Crystal & System & Functional & Remark & Defect concentration for a 10% reduction in lattice thermal conductivity at 300 K [per cm³] & Defect concentration for a 50% reduction in lattice thermal conductivity at 300 K [per cm³] \\
\hline
rutile stannic oxide & $\mathrm{Fe_{i}}$ center, orientation-averaged, defect charge +2, spin moment 4 μ$_{B}$, neglecting scattering by free electrons and holes & HSE06 (partly with r2SCAN force constants) + T-matrix and Boltzmann transport & the same calculation in r2SCAN missed its lab check on dopants that give free carriers; the defect's scattering is probably a little low; leaves out scattering by the defect's spin or reorientation & 1.7e+19 & 2.5e+20 \\
4H-silicon carbide & $\mathrm{Al_{C}}$ center, 4H, h-site C, charge +4, 1 unpaired electron, Al relaxed away from the site like an interstitial beside a vacancy, without free-carrier scattering, averaged over crystal directions & PBEsol (partly with r2SCAN force constants) + T-matrix and Boltzmann transport & the same calculation in r2SCAN missed its lab check on dopants that give free carriers; the defect's scattering is probably a little low; leaves out scattering by the defect's spin or reorientation; rough, as its electronic state depends on the k-points; sensitive to a small gap between the defect's levels & 1.1e+18 & 2.1e+19 \\